DFT results

Compound & Case & Functional & Remark & Reactive adsorption energy E$_{ads}$ vs. gas-phase adsorbate (more negative = stronger binding) [eV] \\
\hline
GaMe3 adsorbed on AlN(0001), with three F for every four top Al atoms & coverage 1.00 per nm², reacted: split into GaC2H6 (on Al and F) and CH3 (on Al), 1 Ga-C bond opened & RPBE-D3//r²SCAN+rVV10 & not checked against measurements; the slab has an unscreened polarization field; other products may be lower & -2.52 \\
RuO$_{4}$ on 1 ML Cl-capped Si(111) (one Cl atop each top Si) & coverage 0.87 per nm², reacted: split into RuO2Cl (with Cl from the surface, on Si) and 2 × O (on Si), 2 Ru-O bonds opened & RPBE-D3//r²SCAN+rVV10 & not checked against measurements; other products may be lower & -3.68 \\
ZnEt2 adsorbed on GaN(0001), with H on three in four of the top Ga atoms & coverage 0.95 per nm², reacted: split into ZnC2H5 (on H) and C2H5 (on Ga), 1 Zn-C bond opened & RPBE-D3//r²SCAN+rVV10 & not checked against measurements; the slab has an unscreened polarization field; other products may be lower & -1.94 \\
AlMe2(OiPr) adsorbed on Ge(100)-(2×1), with one Cl on each dimer atom & coverage 0.78 per nm², reacted: AlC5H13OCl (with Cl from the surface, on Ge) & RPBE-D3//r²SCAN+rVV10 & not checked against measurements; counts from the monomer, though the vapour can be largely dimers; other products may be lower & -0.45 \\
clean Si$_{0.5}$Ge$_{0.5}$(100)-p(2×2) with buckled dimers and adsorbed WCl$_{5}$ & coverage 0.82 per nm², reacted: split into WCl3 (on Ge) and 2 × Cl (on Si), 2 W-Cl bonds opened & HSE06-D3//r²SCAN+rVV10 & the same calculation in r2SCAN+rVV10 missed its lab check; one random arrangement of the alloy; other products may be lower & -3.96 \\
aniline adsorbed on zinc-blende ZnS(110), with one H2S for each top Zn, a third of them split into SH and H & coverage 0.82 per nm², reacted: its N on 1 Zn, H2S came loose from the slab, and in the surface 1 S-Zn bond opened & ωB97M-V//r²SCAN+rVV10 & not checked against measurements; other products may be lower & -1.06 \\
H3SiNMe2 on the clean IrO$_{2}$(110) surface & coverage 0.83 per nm², reacted: split into SiC2H7N (on Ir and O), H (on O) and H (on Ir), 2 Si-H bonds opened & rev-vdW-DF2 & the same calculation in r2SCAN+rVV10 missed its lab check; the thin slab distorts; other products may be lower & -5.70 \\
MoCl$_{5}$ on alpha-cristobalite SiO$_{2}$(101) bearing 4.9 surface Si-CH$_{3}$ groups per nm² & coverage 0.61 per nm², reacted: split into MoCH3Cl4 (with CH3 from the surface, unbound) and Cl (on Si), 1 Mo-Cl bond opened & r²SCAN+rVV10 & not checked against measurements; other products may be lower & -0.43 \\